Calculated properties

PET-OMAD-S (machine-learned potential) predicts that a neutral Zr-on-Y antisite (Zr_Y) in YZrB4 [P6/mmm, no. 191] (24 atoms per supercell, pure elements as reference) has a defect formation enthalpy ΔHf of -0.98 eV.
r2SCAN+SOC predicts that a neutral Si vacancy in Ta2RuCoSi2 [R-3m] (24-atom cell, from the pure elements) (remark: doubtful: it includes the strain energy of another functional's geometry) has a defect formation enthalpy ΔHf of 1.88 eV.
r2SCAN+rVV10 gives a neutral Cu vacancy in CuAuF5 [C2/c] (28-atom cell, from the pure elements) (remark: doubtful) a defect formation enthalpy ΔHf of 5.09 eV.
MACE-MPA-0 (machine-learned potential) predicts that a neutral Pd vacancy in BaCa3Pd [I4mm] (25-atom cell, from the pure elements) has a defect formation enthalpy ΔHf of 1.62 eV.